Computed values

| Formula | System | Theory | Remark | ⁶⁷Zn NQCC (C_Q) [MHz] | Electric-field-gradient (EFG) asymmetry η |
|---|---|---|---|---|---|
| amorphous phase of In-Ga-Zn-O with 1:3:6 cation stoichiometry | Zn atom (bonded to 4 O; 3.16 Å from the defect) at an O vacancy with one H 2.5 Å away (charge -1; as H on metal; the missing O was bonded to 1 Ga and 2 Zn; the metals nearest to the vacant site are Zn at 1.3 Å, Ga at 1.7 Å, Ga at 2.8 Å, Zn at 2.9 Å and Zn at 3.4 Å) | r2SCAN meta-GGA | such values missed their lab check; a learned potential made the glass; metals trap two of the electrons, and in HSE06 such forms are almost never as stable as charge +1 | -19.4 | 0.36 |
| amorphous Ga-Zn oxide (Ga:Zn = 1:1) | Zn atom (bonded to 4 O; 3.58 Å from the defect) at interstitial H (charge -1; as a hydroxyl; nearest metals Zn at 2.4 Å, Zn at 2.5 Å, Ga at 2.6 Å, Ga at 2.7 Å and Zn at 2.7 Å) | r2SCAN meta-GGA | such values missed their lab check; a learned potential made the glass; metals trap two of the electrons; includes a lasting rearrangement of the glass | 26.6 | 0.49 |